Calculations on a complex of interstitial H and substitutional Mg on the Al site in θ-Al2O3 [C2/m, #12] (charge -1, spin 1/2, on the Al site with 6 O at a mean 1.93 Å, about C1 symmetry, nucleus: H with 1 O at 1.43 Å, part of the defect and with the most spin) with hybrid DFT (HSE06) (remark: this charge is never the stable one) yield an isotropic ¹H HFCC a_iso of 777 MHz, an electron–nuclear dipolar coupling A_dip of ¹H (A∥ = A_iso + 2A_dip) of 12.2 MHz, a spin density integrated over the atom's Voronoi cell of 0.499 electrons, a s contribution to the site's PAW-sphere spin magnetisation of 0.202 electrons and a local p-channel spin population (PAW-sphere projection) of 0.011 electrons. With r²SCAN-D4/SMD//B3LYP-D4, we obtain for the aqueous oxidation of the Si-H bond of Si-H on the dimer of a nine-atom cage cut from Si(100) and capped with H (a cluster model of silicon) by H2SO5 (concerted oxidation pathway, 3 extra explicit waters, 1 mol L⁻¹ pre-associated etchant) (remark: this method missed its lab check) a ΔGRC relative to isolated reactants (T = 25 °C) of 29.6 kJ/mol, a transition-state Gibbs free energy relative to separated reactants, Si-O and H-O formation, Si-H and O-O cleavage and H transfer at 25 °C of 68.0 kJ/mol and a Gibbs energy ΔG of the post-reactive complex relative to the reactants at infinite separation (25 °C) of -383.9 kJ/mol. With transition-state theory on r²SCAN+rVV10 with PBEsol's prefactor, we obtain for a single Ni adatom at a B step (with a triangular microfacet) of Pd(111) (remark: this method missed its lab check on barriers; the slab's magnetism may be an artefact) an adatom jump rate per path on the terrace at 25 °C of 4.2e+09 s⁻¹, an adatom jump rate per path on the terrace at 100 °C of 1.6e+10 s⁻¹ and an adatom jump rate per path on the terrace at 250 °C of 6.8e+10 s⁻¹. Calculations on (CH3)3CNH2(ads) → CH3C(CH2)(CH3)NH2(ads) + H(ads) on Ru(0001) with 0.6 nm⁻² of preadsorbed para-cymene (1.59 nm² cell, cymene: p-cymene) with harmonic transition-state theory on rev-vdW-DF2 (remark: this method missed its lab check on clean surfaces' barriers; any barrier to entering the layer is left out; may be too fast, as any rise to the separated fragments isn't counted) yield a log10 of the reactive sticking coefficient at 300 °C, neglecting site blocking by the layer of 0.0. Calculations on the CHCCCHCCHO + O → CHCCCHCCO + OH reaction with all species adsorbed on Ir(100) with r²SCAN+rVV10//rev-vdW-DF2 (remark: not checked against measurements) yield a ΔE_rxn (species adsorbed separately) of -0.01 eV. Calculations on Sr:Hf0.5Zr0.5O2 in the antipolar Pbca phase, 3.12 cation% Sr, with compensating V_O on 1.56% of O sites (epitaxially strained to the (001) plane of the polar phase at -1% biaxial strain, in its own lowest-energy orientation, single Zr16Hf15SrO63 SQS) with r²SCAN+rVV10 yield a unit-cell volume per cation site of 33.29 Å^3 and an in-plane film stress, averaged over the two in-plane directions (tensile > 0) of -3.1 GPa. With DFT (r2SCAN), we obtain for an In atom (bonded to 5 O and 1 H; to 5 O without the defect; 2.00 Å from the defect) at an O vacancy with one H 5.5 Å away (charge +1; as H on metal; the missing O was bonded to 1 In and 2 Ga; the metals nearest to the vacant site are Ga at 1.8 Å, Ga at 2.1 Å, In at 2.3 Å, Ga at 2.8 Å and Ga at 3.3 Å) in amorphous In-Ga-Zn oxide (In:Ga:Zn = 2:3:1) (remark: not checked against measurements; a learned potential made the glass; without the cell's charged background, about 0.2 eV higher per unit of positive charge; with the core hole its sign may differ) an initial-state In 1s binding energy relative to the average for indium in the defect-free film of 0.43 eV and an initial-state indium 1s core-electron binding energy minus that of the same atom without the defect of 0.12 eV. Calculations on the reaction Cl(g) → Cl(surface) on Cl adsorbed on clean GaN(10-10), coverage 8.1 nm⁻² (periodic surface cell, 0.99 nm² in area) with rev-vdW-DF2//r²SCAN+rVV10 (remark: not checked against measurements; a rebuilt layer, which a real surface needn't reach) yield an avg. reaction energy, zero to current coverage of -2.91 eV. With DFT (r2SCAN), we obtain for substitutional C on the Al site in wurtzite AlN (charge +2, Cs symmetry, local vibrational mode: the highest of 3) a fraction of the mode's kinetic energy localized on the defect's C atom of 0.70, a fractional contribution to the mode's kinetic energy from the largest contributor of 3 nitrogen atoms 1.42 Å from the defect's carbon of 0.12, a kinetic energy distribution (KED) fraction for the 2nd most contributing of 3 N atoms located 1.42 Å from the defect C of 0.07, a fraction of the mode's kinetic energy on an N atom 1.42 Å from the defect's C (3rd largest fraction among 3 such atoms) of 0.04 and an angle between the c axis and the displacement of the defect C atom of 21 deg. With DFT (r2SCAN), we obtain for an N dangling bond (backed by two Si) near the interface of Si3N4 on the polar faces of GaN (2.7 Å into the amorphous Si3N4 from interface 1, the Ga face, (0001), of GaN against Si3N4, total charge 0, reaction: N-H + H′2 → N-H′ + HH′) (remark: one path at one site in one model; only one step of a longer route, starting from an intermediate; not checked against measurements) a ΔEIS relative to a lone neutral passivated DB and H2 gas of 0.82 eV. Calculations on an O atom (neighbours Ga at 1.77 Å (which has 3 O), Zn at 1.96 Å (4 O), In at 2.19 Å (5 O); 3.48 Å from the defect) at an O vacancy (charge +2; the missing O was bonded to 1 Ga and 2 Zn; nearest metals Zn at 2.2 Å, Ga at 2.7 Å, Zn at 2.8 Å, Zn at 3.0 Å and Ga at 3.5 Å) in a-InGaZnO4 cooled at a rate of 3 × 10¹² K/s with r²SCAN with a full core hole (remark: such values missed their lab check; a learned potential made the glass; includes a lasting rearrangement of the glass) yield a ΔE_onset (O K-edge XAS, relative to the same atom without the defect) of -0.23 eV and a shift of the intensity-weighted mean energy of the O K-edge absorption vs. the same atom with the defect absent of -0.04 eV. Calculations on As on Al's site in InAlP2 [P-4m2] with hybrid DFT (HSE06) yield a PL FWHM (300 K, electron capture, initial charge +1) of 0.27 eV. Calculations on the gas-phase formation of Pt(NH2)2(CO)2 and HCl from Pt(NH2)Cl(CO)2 and NH3 by protonolysis with CCSD(T)//ωB97X-D3(BJ) (remark: the same calculation in ωB97M-V missed its lab check on transition metals' reaction enthalpies) yield a molar reaction enthalpy ΔrH at T = 298 K of 86.2 kJ/mol. Calculations on gaseous SeCl3 (name: selenium trichloride) with binary-encounter-Bethe (BEB) theory on G0W0 levels//ωB97X-D3(BJ) (remark: this method missed its lab check) yield a maximum total EI cross section of 14.6 Å². Calculations on one impact of a neutral 25 eV Xe atom on clean Mo(110) surface (at normal incidence, aiming point 0.1 Å from the highest Mo atom, line of incidence 0.10 Å from surface Mo and 1.47 Å from Mo at a depth of 2.1 Å, substrate at 0 K, depths relative to the highest substrate atom, positive into the substrate) with r²SCAN molecular dynamics (remark: the total energy wasn't well conserved; one trajectory, not a mean) yield a potential energy gain after 84.9 fs of 10.70 eV, a potential energy gain after 128.6 fs of 17.13 eV, a potential energy gain after 211.8 fs of 14.87 eV, a potential energy gain after 294.2 fs of 5.36 eV, a potential energy gain after 358.3 fs of 8.51 eV and a potential energy gain after 407.1 fs of 6.99 eV. With r²SCAN ΔSCF on r²SCAN+rVV10 geometries, we obtain for a surface Hf atom (bonded to 6 O, and to Cl of the adsorbate; 3.1 Å below the adsorbate-free surface's top heavy atom) beside the adsorbed product of the step O-H* + ZrCl4 → O-ZrCl3* + HCl on amorphous HfO2 with 6.7 OH per nm² (coverage 0.84 per nm²) (remark: its lab check passed, but had no case like this; one small patch, and a learned potential made the glass; its calibration, in a metal, may not carry over; the product may have lower forms; less sure for a transition metal in a compound) a Hf 4f7/2 core-level binding energy (CLBE, from the surface's pre-adsorption vacuum level, aligned to one measured peak) of 21.06 eV.